Simulation summary

a-InGaZnO₄ obtained at a quenching rate of 3 K ps⁻¹, In atom (bonded to 6 O; 2.45 Å from the defect) at interstitial H (charge -1; as a hydroxyl; nearest metals In at 2.5 Å, In at 2.5 Å, In at 2.7 Å, Zn at 2.8 Å and Zn at 2.8 Å) / HSE06 on r²SCAN geometries (remark: such values missed their lab check, which had only other elements; a learned potential made the glass; it may ionize in a larger cell; metals trap two of the electrons, and in HSE06 such forms are almost never as stable as charge +1; includes a lasting rearrangement of the glass; the sign means little, as η is near 1) / ¹¹⁵In C_Q 193 MHz